the conversion of cyclo[C(CH$_{3}$)N(CH$_{3}$)SiN(CH$_{3}$)]* into SiN(C(CH$_{3}$)(NCH$_{3}$))(CH$_{3}$)* on cobalt(0001) was studied in r2SCAN+rVV10//rev-vdW-DF2 (remark: not checked against measurements), where its reaction energy (each species adsorbed separately) equals -0.28 eV.

the gas-phase proton-transfer reaction ZrCl$_{4}$ + CH$_{3}$CH$_{2}$OH → Zr(CH$_{3}$CH$_{2}$O)Cl$_{3}$ + HCl was studied in ωB97X-D3(BJ), where its Zr-O distance (new bond in the first product) equals 1.86 Å, its Zr-O Mayer bond order (new bond in the first product) equals 1.08, its Hirshfeld charge on the Zr in the first product equals 0.69 e, its H-Cl distance (new bond in the second product) equals 1.28 Å and its H-Cl Mayer bond order (new bond in the second product) equals 0.99.

a vacant oxygen site near the boundary between amorphous SiO$_{2}$ and the (-201) face of β-phase Ga$_{2}$O$_{3}$ (3.7 Å into β-Ga$_{2}$O$_{3}$ from interface 1, site bonded to 3 Ga) was studied in HSE06 hybrid DFT (remark: one site in one model; this method missed its lab check), where its isotropic Ga-69 hyperfine coupling of the atom with the most spin (charge state +1) equals 1280.5 MHz.

Within r2SCAN on r2SCAN+rVV10 geometries, reacted HI (split into I (on Rh) and H (on Rh)) on bare Rh(111) (coverage 1.01 per nm²) (remark: other products may be lower) is found to have a work function with the adsorbate of 4.86 eV.

A surface O atom (bonded to Mo of the adsorbate; 0.6 Å above the adsorbate-free surface's top heavy atom) beside intact adsorbed MoF6 on hydroxylated wurtzite ZnO(0001), with 5.6 bridging OH per nm² (coverage 0.92 per nm²) was studied in r2SCAN ΔSCF on r2SCAN+rVV10 geometries (remark: its lab check passed, but had no case like this; the slab has an unscreened polarization field; partly dissociated, with a bond stretched by over 18%; the slab's own field lowers the top's lines by roughly 0.2 eV against the substrate's; a bond of the surface opens; less sure, as electrons probably drifted into a level that the hole pulls down), where its core-level O 1s binding energy (from the vacuum level of the adsorbate-free surface, calibrated to one measured line) equals 534.40 eV and its core-level O 1s binding-energy shift (relative to the substrate's own line) equals 1.13 eV.

Within detailed balance with unit sticking on optB88-vdW//rev-vdW-DF2, adsorbed cyclo[CH$_{2}$CH$_{2}$CH$_{2}$CH$_{2}$CH$_{2}$] on ScSi(010) with Sc/Si termination (lattice axes ordered c < a < b) (remark: the same calculation in rev-vdW-DF2 missed its lab check on binding energies) is found to have a log10 of the desorption rate constant in s⁻¹ (200 °C) of 10.7, a log10 of the desorption rate constant in s⁻¹ (300 °C) of 11.7 and a log10 of the desorption rate constant in s⁻¹ (400 °C) of 12.4.

Ir-on-Ir(211) thermal ALD with the Ir(C$_{2}$H$_{4}$)$_{2}$(acac) half-cycle followed by the N$_{2}$H$_{4}$ half-cycle (doses: 10 Pa for 2 s then 100 Pa for 10 s, with 5 s purges, acac: acetylacetonate) was studied in a mean-field microkinetic model on RPBE//rev-vdW-DF2 (worse than guessing on published processes) (remark: this model missed its lab check; every site acts as a step edge in the model; the model has no sink for the precursor's carbon, so any that stays limits growth; self-limited growth), where its net Ir growth per cycle (300 °C) equals 0.34 atoms/nm² and its net Ir growth per cycle (400 °C) equals 0.59 atoms/nm².

Within r2SCAN+rVV10//rev-vdW-DF2, AlH2Cp adsorbed on Al-terminated Ni2Al3(10-11) (remark: the same calculation in rev-vdW-DF2 missed its lab check on binding energies; an adsorbate's ring lies on the surface, and has nearly left its metal) is found to have a harmonic free energy of adsorption at 10 Pa (200 °C) of -1.15 eV, a harmonic free energy of adsorption at 10 Pa (300 °C) of -0.83 eV and a harmonic free energy of adsorption at 10 Pa (400 °C) of -0.51 eV.

an O vacancy with added NH near the interface of SiO2 on Si0.5Ge0.5(001) strained to Si (d$_{int}$ = 0.3 Å (in Si$_{0.5}$Ge$_{0.5}$, from interface #1)) was studied in HSE06 hybrid DFT (remark: one site in one model; the passivant doesn't stay bonded at the defect; its rebonding leaves an atom further out short of a bond; this method missed its lab check), where its isotropic Si-29 hyperfine coupling of the atom with the most spin (charge state -1) equals -253.0 MHz.

Within RPBE//rev-vdW-DF2, the reaction Ru(acac)3(g) + 2 AlH(CH3)2(g) → RuAl(s) + AlH2(acac)(g) + 2 CHCCCH(g) + 4 CO(g) + 7 H2(g) + 2 CH4(g) (acac: acetylacetonate) (remark: this method missed its lab check, putting depositions too far uphill) is found to have an electronic reaction energy of 9.21 eV, a reaction free energy with each gas at 1 bar (200 °C) of -0.97 eV, a reaction free energy with each gas at 1 bar (300 °C) of -2.71 eV and a reaction free energy with each gas at 1 bar (400 °C) of -4.46 eV.

Zr$_{\mathrm{Al}}$–C$_{\mathrm{Al}}$ in alpha-alumina [No. 167] (charge -1, spin 1/2, about C1 symmetry, nucleus: O with 3 Al at 1.78 to 1.92 Å and 1 Zr at 2.82 Å, 2.7 Å from the atom with the most spin) was studied in PBEsol on HSE06 geometries (remark: this charge is never the stable one), where its isotropic ¹⁷O hyperfine coupling a equals -5.60 MHz, its axial ¹⁷O hyperfine coupling b (A∥ = a + 2b) equals -2.01 MHz, its quadrupole coupling eQVzz/h of ¹⁷O equals 2.35 MHz and its net spin on the atom (in its Voronoi cell) equals 0.012 electrons.

Si_Sn in free-standing monolayer SnO was studied in r2SCAN+rVV10 (remark: the same atoms are lower as another defect; a lower bound, as the guest's own compounds aren't counted; not checked against measurements), where its formation energy when neutral (Sn-rich, with Si from diamond-structure Si) equals -0.44 eV and its formation energy when neutral (O-rich, with Si from diamond-structure Si) equals -3.07 eV.

Within r2SCAN on HSE06 geometries, Ca on Hf's site next to Nb on Hf's site in monoclinic HfO2 [P21/c] (charge 0, spin 1/2, about C1 symmetry, nucleus: Nb with 7 O at 1.86 to 2.32 Å, part of the defect, 3.73 Å from the atom with the most spin) (remark: transition-metal guests' couplings missed their lab check; this charge is never the stable one; in a test radical the isotropic part was over 25% off the all-electron value) is found to have an isotropic ⁹³Nb hyperfine coupling a of -1.63 MHz and an axial ⁹³Nb hyperfine coupling b (A∥ = a + 2b) of -0.26 MHz.

Within DD-RSH-CAM, Nb$_{\mathrm{Pb}}$ in rocksalt lead selenide is found to have a distance from the Nb atom to its nearest neighbour, Se (charge +3) of 2.59 Å, a displacement of the Nb atom from the lattice site (charge +3) of 0.00 Å, a distance from the Nb atom to its nearest neighbour, Se (charge +2) of 2.59 Å, a displacement of the Nb atom from the lattice site (charge +2) of 0.00 Å, a distance from the Nb atom to its nearest neighbour, Se (charge +1) of 2.69 Å and a displacement of the Nb atom from the lattice site (charge +1) of 0.04 Å.

a nitrogen dangling bond with three Ga neighbours plus an added F atom, near the interface of Si$_{3}$N$_{4}$ grown on the polar faces of GaN (Si$_{3}$N$_{4}$/GaN interface 2, nitrogen-polar (000-1) orientation of the GaN, 1.1 Å into the GaN) was studied in HSE06 hybrid DFT (remark: one site in one model; the passivant doesn't stay bonded at the defect; the defect moves or rebonds away from this site; its depth differs with its charge), where its net spin moment (charge state -1) equals 1 μB, its length of the F atom's shortest bond, to Si (charge state -1) equals 1.675 Å, its intrinsic atomic orbital (IAO) charge of the F atom (charge state -1) equals -0.57 e and its largest Hirshfeld spin of one atom, on N (charge state -1) equals 0.76 μB.

The silicon recoil atom in ordered Si$_{0.5}$Ge$_{0.5}$ [No. 216] (PKA coordinated by 4 Ge, 144-atom supercell, 0 K, recoil direction [-1 0.15 0.55], 46° from the direction to a bonded neighbor, impact parameter 1.1 Å with the Ge atom 4.5 Å ahead) was studied in r2SCAN molecular dynamics, where its farthest excursion of the struck atom (after a recoil of 51.4 eV) equals 3.56 Å, its farthest excursion of the struck atom (after a recoil of 56.3 eV) equals 3.61 Å and its farthest excursion of the struck atom (after a recoil of 61.6 eV) equals 3.66 Å.

beryllium and titanium co-doped GaN, rocksalt phase, at 12.5% and 12.5% of the cation sites, respectively (stress-free, Ga$_{36}$Be$_{6}$Ti$_{6}$N$_{48}$ SQS supercell, one configuration) was studied in r2SCAN+rVV10 (remark: this method missed its lab check), where its energy relative to the wurtzite phase equals 672.6 meV per formula unit.

monoclinic (P21/c) ZrO2 with Sc on 12.5% of the cation sites and compensating vacancies on 3.12% of the O sites (clamped to the polar phase's (001) plane at +2% biaxial strain, in its own lowest orientation, one quasi-random Zr28Sc4O62 cell) was studied in r2SCAN+rVV10 (remark: not checked against measurements; the polar phase is strongly distorted), where its energy relative to the polar Pca21 film equals -60.7 meV per formula unit.

Within RPBE on rescaled r2SCAN geometries, an unsupported Ø 1.02 nm nanowire with [110] axial orientation, made of TaN (tantalum nitride) [No. 225] (24 atoms per unit cell, composition Ta$_{12}$N$_{12}$) is found to have a density of states at the Fermi level of 0.180 states/(eV atom).

The ligand transfer F* + TiCl4 → Cl* + TiFCl3, which hands Cl to a top Sc atom (originally bonded to 5 F) on ScF3(100) at its fivefold site (1.62 nm² cell) was studied in RPBE//r2SCAN+rVV10 (remark: not checked against measurements), where its energy of the most strongly bound state found (relative to the separated reactants) equals -0.08 eV and its reaction energy (from the most strongly bound state found to the separated products) equals 0.16 eV.

Within r2SCAN+rVV10, a neutral Y atom on Ga's site in H/GaN(0001) (3/4 ML H, 1.05 nm² supercell) (remark: this method missed its lab check; includes a rearrangement of the surface) is found to have a segregation energy from the fifth atomic layer to the top atomic layer (a covered site) (negative if favourable) of 0.25 eV, a segregation energy from the fifth atomic layer to the top atomic layer (a threefold site) (negative if favourable) of -1.46 eV and a segregation energy from the fifth atomic layer to the third atomic layer (negative if favourable) of 0.04 eV.

Within rev-vdW-DF2, an antiparallel bilayer of CdCl2 in AbC AcB stacking (sites lettered from the bottom, anions in capitals) (remark: not checked against measurements) is found to have an interlayer spacing between the facing atomic planes of 2.963 Å, an electrostatic potential step (vacuum above minus below) of -6.5 mV, an interlayer shear mode of rigid layers of 16.2 cm-1, an interlayer breathing mode of rigid layers of 31.1 cm-1 and a mean electrostatic potential at the upper layer's atoms minus the lower's of -6.7 mV.

water-induced Sn–O bond scission in aqueous Sn(OH)-OSnOH (a molecular model of SnO) (hydrolysis in pure H₂O, 3 explicit waters in addition to the reactants) was studied in PBE0-D3(BJ)/SMD//B3LYP-D4 (remark: this method missed its lab check; the change with temperature is unreliable; rough, as its top isn't a saddle; the metal has fewer neighbors than in many solids, so may react far more easily than its film; the metal may hold too few waters; ωB97M-V's barriers on metals are below measured ones; forms with a further bridge, which can be much lower, were left out), where its log10 of the Eyring rate per bond in s⁻¹ (80 °C, in pure water) equals 9.4 and its log10 of the Eyring rate per bond in s⁻¹ (160 °C, in pure water) equals 10.2.

Within r2SCAN+rVV10, a surface O atom (bonded to 4 La; 0.7 Å below the adsorbate-free surface's top heavy atom) beside intact adsorbed hexafluoroacetylacetone (enol) on La$_{2}$O$_{3}$(0001) (hexagonal phase, clean surface) (coverage = 0.83/nm2) is found to have a shortest bond length O-La of 2.31 Å and a longest bond length O-La of 2.85 Å.

Within LC-ωPBE-D3(BJ)/SMD//B3LYP-D4, the aqueous cleavage of the Si-O bond of Si(OH)F2-OSiH3 (a cluster model of SiO2) by OH⁻ (6 further explicit waters, etchant at 1 mol/L, associative path) (remark: this method missed its lab check) is found to have a Gibbs energy of the reactant complex relative to the separated reactants (25 °C) of -35.3 kJ/mol, a Gibbs energy of the first transition state relative to the separated reactants (Si-O forms, 25 °C) of -0.2 kJ/mol, a Gibbs energy of the first intermediate relative to the separated reactants (adduct, 25 °C) of -3.7 kJ/mol, a Gibbs energy of the second transition state relative to the separated reactants (3 H transfers, 25 °C) of 1.9 kJ/mol, a Gibbs energy of the second intermediate relative to the separated reactants (adduct, 25 °C) of -54.0 kJ/mol and a Gibbs energy of the third transition state relative to the separated reactants (Si-O breaks, 25 °C) of 10.7 kJ/mol.

potassium-doped tetragonal HfO$_{2}$ (space group P42/nmc) with K on 6.25% of its cation sites and compensating vacancies on 4.69% of its O sites (stress-free, Hf$_{30}$K$_{2}$O$_{61}$ SQS supercell, one configuration) was studied in r2SCAN+rVV10 (remark: not checked against measurements; the tetragonal cell is distorted, and is tetragonal only on average), where its shortest edge of the pseudocubic cell equals 5.096 Å, its middle edge of the pseudocubic cell equals 5.100 Å and its longest edge of the pseudocubic cell equals 5.141 Å.

A Ga atom (bonded to 3 N at 1.96 to 2.00 Å; 1.9 Å from the defect's centre; 0.9 Å into the Al0.25Ga0.75N from the interface at the N face (000-1) of GaN) at an N vacancy (charge 0; spin moment 1 μB; 1.6 Å into the Al0.25Ga0.75N from the interface at the N face (000-1) of GaN) in a stack of Al$_{0.25}$Ga$_{0.75}$N coherently grown on (0001)-oriented GaN was studied in PBEsol ΔSCF on HSE06 geometries (remark: atoms' shifts narrowly missed their lab check; one small model of the interface; the alloy is an ordered stand-in), where its initial-state part of the Ga 2p shift (relative to the same atom without the defect) equals 0.29 eV and its final-state (screening) part of the Ga 2p shift (relative to the same atom without the defect) equals -0.59 eV.

Within ωB97M-V/C-PCM//B3LYP-D4, the aqueous cleavage of the Si-O bond of Si(OH)3-OB(OH)2 (a cluster model of borosilicate glass) by OH⁻ with N(CH3)4⁺ (3 further explicit waters, etchant at 1 mol/L, its parts already together, associative path) (remark: this method missed its lab check; the change with temperature is unreliable) is found to have a log10 of the Eyring rate per bond in s⁻¹ (80 °C, 1 mol/L of preassociated etchant) of 4.9.

Ce$_{\mathrm{Zr}}$ in ordered Hf$_{0.5}$Zr$_{0.5}$O$_{2}$ [No. 2] (ordered alloy) was studied in HSE06 hybrid DFT (remark: not checked against measurements), where its emission width at 300 K (hole capture at charge -1) equals 0.72 eV.

Si$_{3}$Ge:Zn (P-4m2, [Zn] = 7.5×10²⁰ cm⁻³, 6.25% of Ge sites) (chemically ordered alloy, ordered neutral dopants, lattice constants fixed at pristine r2SCAN values, dopant site symmetry -42m) was studied in r2SCAN meta-GGA (remark: not checked against measurements), where its mean nearest-neighbor distance of Zn equals 2.373 Å, its displacement of Zn from the lattice site equals 0.00 Å and its mean nearest-neighbor distance of the replaced atom in the undoped host equals 2.396 Å.

Within HSE06 hybrid DFT, C$_{\mathrm{Al}}$ in wurtzite aluminum nitride (net magnetization 1 μB (q = 0), 0 μB (q = -1)) is found to have a mass-weighted displacement ΔQ between the charge states (0/-1) of 1.82 amu^½ Å and a largest displacement of an atom between the charge states (0/-1) of 0.34 Å.

the pre-reactive complex for the protonolysis reaction Ga(NH$_{2}$)F$_{2}$ + NH$_{3}$ → Ga(NH$_{2}$)$_{2}$F + HF in the gas phase (spin multiplicity 1) was studied in ωB97X-D3(BJ), where its H-F distance (bond that the reaction forms) equals 2.69 Å and its H-F Mayer bond order (bond that the reaction forms) equals 0.00.